Computed values

ZnSiAsSb (Cc, no. 9) by HSE06 -> E$_{form}$ -0.15 eV/atom
Zn$_6$Ta$_2$Sc (P6/mmm, no. 191) by r²SCAN -> E$_{form}$ -0.12 eV/atom
ordered TiS$_{1.25}$Te$_{0.75}$ (P3m1, no. 156) by rVV10 -> E$_{form}$ -1.11 eV/atom
AlAg$_2$Ba (R-3m, no. 166) by MS2 -> E$_{form}$ -0.24 eV/atom
Pt$_4$Si (I4/m, no. 87) by HSE06 -> E$_{form}$ -0.35 eV/atom
full-Heusler AlRu$_2$Ti by r2SCAN+SOC -> E$_{form}$ -0.84 eV/atom
ScAu2Sb (I4/mmm) by PBEsol -> E$_{form}$ -0.55 eV/atom
SbInF$_6$ (R-3, no. 148) by LDA -> E$_{form}$ -2.56 eV/atom
ordered InAs$_{0.5}$Sb$_{0.5}$ (P-4m2, no. 115) by PET-OMAD-S (machine-learned potential) -> E$_{form}$ -0.12 eV/atom
Ti6Mn3TlIn2 (Cmmm) by r²SCAN -> E$_{form}$ -0.15 eV/atom
HgRb$_2$Se$_2$ (I4/mmm, no. 139) by PET-OMat-S (machine-learned potential) -> E$_{form}$ -0.87 eV/atom
BiSc$_6$SbPS$_3$ (C2, no. 5) by rev-vdW-DF2 (remark: doubtful: it includes the strain energy of another functional's geometry) -> E$_{form}$ -1.52 eV/atom
NbTl$_2$CsSe$_4$ (I-42m, no. 121) by PBEsol -> E$_{form}$ -0.72 eV/atom
PtCu2Al (F-43m) by r²SCAN -> E$_{form}$ -0.49 eV/atom
Ti4Cr4C3N (I4mm) by PBEsol -> E$_{form}$ -0.79 eV/atom
In$_2$Ca$_2$S$_5$ (P-3m1, no. 164) by rVV10 -> E$_{form}$ -1.41 eV/atom